C5H5 adsorbed on Mo(110), slab cell with a surface area of 1.12 nm²; rev-vdW-DF2 (remark: not checked against measurements; at best metastable in rev-vdW-DF2; a forced packing, past saturation); ΔE_f per adsorbate at 4.5 nm^-2 vs. CH₄(g) and H₂(g), mean: 4.63 eV
OH/RuSi(110), CsCl-type, Ru/Si-terminated surface, slab cell with a surface area of 0.97 nm²; RPBE//rev-vdW-DF2 (remark: not checked against measurements; at best metastable in rev-vdW-DF2; lies above a mixture of thinner and denser layers in rev-vdW-DF2); ΔE_f per adsorbate at 12.3 nm^-2 vs. H₂O(g) and H₂(g), mean: 0.16 eV
adlayer of Cp on Si-terminated HfSi(210) (axes b < c < a), slab cell with a surface area of 2.14 nm²; r²SCAN+rVV10//rev-vdW-DF2 (remark: not checked against measurements; a forced packing, past saturation); ΔE_f per adsorbate at 4.7 nm^-2 vs. CH₄(g) and H₂(g), mean: 6.31 eV
CHC(ads) on θ-phase CuAl₂(001), Al termination, slab cell with a surface area of 1.46 nm²; r²SCAN+rVV10//rev-vdW-DF2 (remark: not checked against measurements; the surface itself rearranges; may be far too high, as forms that rebuild the surface were set aside); ΔE_f per adsorbate at 8.2 nm^-2 vs. CH₄(g) and H₂(g), mean: 3.83 eV; ΔE_f per adsorbate at 9.6 nm^-2 vs. CH₄(g) and H₂(g), mean: 3.92 eV
N/ZrSi₂(021) adatom layer (Si-terminated substrate, axes c < a < b), slab cell with a surface area of 0.92 nm²; RPBE//rev-vdW-DF2 (remark: not checked against measurements; the surface itself rearranges; lies above a mixture of thinner and denser layers in rev-vdW-DF2); mean reaction energy per adsorbate for forming the adlayer from N₂(g), at 6.6 nm⁻²: -0.53 eV; mean reaction energy per adsorbate for forming the adlayer from N₂(g), at 8.7 nm⁻²: -0.49 eV; mean reaction energy per adsorbate for forming the adlayer from N₂(g), at 10.9 nm⁻²: -0.55 eV; mean reaction energy per adsorbate for forming the adlayer from N₂(g), at 16.4 nm⁻²: -0.54 eV
layer of adsorbed CHC on silicon-terminated CoSi₂ (111), slab cell with a surface area of 1.12 nm²; RPBE//rev-vdW-DF2 (remark: not checked against measurements; the surface itself rearranges; at best metastable in rev-vdW-DF2; may be far too high, as forms that rebuild the surface were set aside); ΔE_f per adsorbate at 13.5 nm^-2 vs. CH₄(g) and H₂(g), mean: 4.59 eV
atomic I adsorbed on Si-terminated PtSi(011) (axes b < a < c), slab cell with a surface area of 1.58 nm²; rev-vdW-DF2 (remark: not checked against measurements); mean reaction energy per adsorbate for forming the adlayer from I2(g), at 0.6 nm⁻²: -1.61 eV; mean reaction energy per adsorbate for forming the adlayer from I2(g), at 2.5 nm⁻²: -1.64 eV; mean reaction energy per adsorbate for forming the adlayer from I2(g), at 3.8 nm⁻²: -1.65 eV; mean reaction energy per adsorbate for forming the adlayer from I2(g), at 5.1 nm⁻²: -1.65 eV; mean reaction energy per adsorbate for forming the adlayer from I2(g), at 5.7 nm⁻²: -1.49 eV; mean reaction energy per adsorbate for forming the adlayer from I2(g), at 6.3 nm⁻²: -1.37 eV
adlayer of TiCp on Al-terminated γ-TiAl(110), slab cell with a surface area of 1.37 nm²; RPBE//rev-vdW-DF2 (remark: not checked against measurements; at best metastable in rev-vdW-DF2; a forced packing, past saturation); mean formation energy per adsorbate at 5.8 per nm², against Ti(s), CH₄(g) and H₂(g): 7.08 eV